Computed values

Q: What does r2SCAN give for LaMg5P4 [P-3m1]?
A: The mean atomic volume is 20.9 Å3/atom.

Task: estimate the r2SCAN result for Na14Cd2O9 [P-3].
Answer: mass density 3.12 g/cm3, ΔE vs. competing phases 2 meV atom⁻¹ and E_coh per atom 3.08 eV atom⁻¹

Q: What does r2SCAN give for Li2PtBi [F-43m]?
A: The mean atomic volume is 17.2 Å3/atom.

Task: estimate the HSE06 result for Ag4AuSbTe4 [Cmc21].
Answer: calculated band-gap energy 0.48 eV

Q: What does r2SCAN give for Ba6NiZn3 [C2/m]?
A: The formation energy is -0.07 eV atom⁻¹.

Task: estimate the r²SCAN+rVV10 result for LiCrBr3 [R3c].
Answer: formation energy -1.25 eV atom⁻¹

When MoTe2 (P63/mmc) is measured, the density is 7.7 g/cm³ (hexagonal, 298 K) and the cohesive energy is 4.05 eV per atom (heats of formation).
Task: estimate the r2SCAN result for α-molybdenum ditelluride.
Answer: mass density 7.20 g/cm3, ΔE vs. competing phases -68 meV atom⁻¹ and E_coh per atom 3.69 eV atom⁻¹

Task: estimate the r2SCAN result for Cs2CaSn4 [C2/c].
Answer: mean atomic volume 44.0 Å3/atom

Task: estimate the r2SCAN result for CoNi3Ge3Sb [Pm].
Answer: formation energy -0.17 eV atom⁻¹

Q: What does r2SCAN give for Ca2EuVO6 [R-3]?
A: The largest atomic magnetic moment is 5.92 μB, the saturation magnetisation μ_0M_s is 0.55 T and the energy by which FM order is favored over the best competing order is 3 meV per magnetic atom.

Task: estimate the r2SCAN result for Li2MnSe2Cl [P-3m1].
Answer: mean atomic volume 18.4 Å3/atom

Task: estimate the r²SCAN, harmonic result for KCdP [P63/mmc] (element: K).
Answer: single-axis r.m.s. atomic displacement √⟨u²⟩ of K at T = 298 K (r2SCAN meta-GGA) 0.144 angstrom